PBEsol predicts that Si: the Si(001) surface with 1 B, 2 Cl and 3 Si added, structure fb9d25 has an energy relative to the starting structure of -2.82 eV.